Computed values

[r²SCAN+D3(BJ)] Bi2Sb4Te9 (P3m1, No. 156), neutral Sb vacancy defect (site 4 of 4), 45-atom cell, from the pure elements: ΔE_f = 1.76 eV
[HSE06] SrMgAgAl2 (Imm2, No. 44), neutral Mg-on-Sr antisite defect, 25-atom cell, from the pure elements (remark: doubtful: it includes the strain energy of another functional's geometry): ΔE_f = 1.64 eV
[SOGGA] TaMn2Si (Fm-3m, No. 225), neutral Si vacancy defect, 32-atom cell, from the pure elements (remark: doubtful: it includes the strain energy of another functional's geometry): ΔE_f = 5.97 eV
[HSE06] TiSn2PtSe8 (P1, No. 1), neutral Sn-on-Se antisite defect (site 3 of 8), 24-atom cell, from the pure elements (remark: doubtful: it includes the strain energy of another functional's geometry): ΔE_f = 0.77 eV
[PBEsol] Sr2CaAg2Al7 (C2/m, No. 12), neutral Al vacancy defect (site 1 of 3), 36-atom cell, from the pure elements: ΔE_f = 1.52 eV
[r²SCAN+SOC] PbCdZn6Se8 (P-42m, No. 111), neutral interstitial Li, 32-atom cell, from the pure elements (remark: doubtful: it includes the strain energy of another functional's geometry): ΔE_f = 0.11 eV
[r²SCAN+rVV10] Y2Rh3PdIn2 (P3m1, No. 156), neutral Pd interstitial, 32-atom cell, from the pure elements: ΔE_f = -0.82 eV
[rev-vdW-DF2] InSn3Te4 (P4/mmm, No. 123), neutral In vacancy defect, 32-atom cell, from the pure elements (remark: doubtful: it includes the strain energy of another functional's geometry): ΔE_f = 0.47 eV
[PBEsol] Zn7S5Se2 (Imm2, No. 44), neutral S vacancy defect (site 1 of 3), 28-atom cell, from the pure elements: ΔE_f = 3.66 eV
[r2SCAN] Au5Al (P-62m, No. 189), neutral Al-on-Au antisite defect (next to 2 Al and 10 Au), 36-atom cell, Au-rich (remark: doubtful: it includes the strain energy of another functional's geometry): ΔE_f = -0.23 eV
[r²SCAN+SOC] LaRuPd2Al4 (R-3m, No. 166), neutral Al-on-La antisite defect, 32-atom cell, from the pure elements (remark: doubtful: it includes the strain energy of another functional's geometry): ΔE_f = 3.31 eV
[r²SCAN+SOC] ordered Sn0.5Si2.5Ge2C (P3m1, No. 156), neutral C vacancy defect (4-fold site), 36-atom cell, from the pure elements: ΔE_f = 0.06 eV
[PBEsol] Cd3Hg4ZnS8 (Pm), neutral S vacancy (site 4 of 8), 32-atom cell, from the pure elements: ΔE_f = 1.64 eV
[r2SCAN] TiCoGe2 (P4/nmm, No. 129), neutral Ti vacancy defect, 32-atom cell, from the pure elements: ΔE_f = 2.88 eV
[PET-MAD-S 1.6 (machine-learned potential)] Sc5Pd4Au (P4/mmm), neutral Pd vacancy (site 1 of 2), 40-atom cell, from the pure elements: ΔE_f = 2.52 eV
[MACE-MPA-0+D3(BJ) (machine-learned potential)] Rb2LiTiCl6 (P-3m1, No. 164), neutral Rb interstitial, 30-atom cell, from the pure elements: ΔE_f = -0.20 eV
[rev-vdW-DF2] H6CdI2C2N2O2 (P-1, No. 2), neutral interstitial Ar, 30-atom cell, from the pure elements: ΔE_f = 1.01 eV
[AM05] BaCaSb (P4/nmm, No. 129), neutral Sb vacancy defect, 24-atom cell, from the pure elements (remark: doubtful: it includes the strain energy of another functional's geometry): ΔE_f = 3.24 eV
[optB88-vdW] Ba2ScBiO6 (R-3, No. 148), neutral interstitial Li, 30-atom cell, from the pure elements (remark: doubtful: it includes the strain energy of another functional's geometry): ΔE_f = 0.00 eV
[HSE06] NbMo3S8, neutral Mo vacancy defect (site 3 of 3) in a sheet, 36-atom cell, from the pure elements (remark: doubtful: it includes the strain energy of another functional's geometry): ΔE_f = 7.52 eV
[PET-MAD-S 1.6 (machine-learned potential)] MgZr3C2 (P6_3/mmc, No. 194), neutral interstitial Ar, 36-atom cell, from the pure elements: ΔE_f = 3.16 eV
[r2SCAN] Ti4PdS8 (I-4m2, No. 119), neutral S vacancy defect (3-fold site), 26-atom cell, from the pure elements: ΔE_f = 2.26 eV
[r2SCAN] Y2PtZn3 (Pmm2, No. 25), neutral Zn vacancy defect (next to 2 Pt and 1 Zn), 24-atom cell, from the pure elements: ΔE_f = 1.31 eV
[LDA] TaPt6Ga (P4/mmm, No. 123), neutral Pt vacancy defect (next to 4 Ga and 8 Pt), 32-atom cell, from the pure elements (remark: doubtful: it includes the strain energy of another functional's geometry): ΔE_f = 1.56 eV
[r2SCAN] Ca5MnP4 (Cm, No. 8), neutral Ca vacancy defect (site 5 of 5), 30-atom cell, from the pure elements (remark: not the ground state): ΔE_f = 3.56 eV
[HSE06] Pd2Ag7 (P-62m, No. 189), neutral Pd-on-Ag antisite defect (13-fold site), 27-atom cell, Ag-rich (remark: doubtful: it includes the strain energy of another functional's geometry): ΔE_f = -0.03 eV
[PBEsol] Mn2FePdNi8 (Amm2, No. 38), neutral interstitial H, 24-atom cell, from the pure elements: ΔE_f = -0.07 eV
[PBEsol] NiPt (P2/m, No. 10), neutral Pt-on-Ni antisite defect (next to 6 Ni and 6 Pt), 36-atom cell, Ni-rich: ΔE_f = 0.11 eV
[PBEsol] La2PtAu3Al4 (P-4m2, No. 115), neutral La vacancy defect, 30-atom cell, from the pure elements: ΔE_f = 4.08 eV
[HSE06] ordered Ga0.5Al0.5As0.875Sb0.125 (Cm, No. 8), neutral As vacancy defect (site 3 of 7), 32-atom cell, from the pure elements (remark: doubtful: it includes the strain energy of another functional's geometry): ΔE_f = 4.14 eV
[PBEsol] BaAuCu (P-6m2, No. 187), neutral Au-on-Cu antisite defect, 24-atom cell, from the pure elements: ΔE_f = -0.89 eV
[PET-OMAD-S (machine-learned potential)] InAl5N3As3 (Cm), neutral N vacancy (next to 4 Al), 36-atom cell, from the pure elements: ΔE_f = 2.24 eV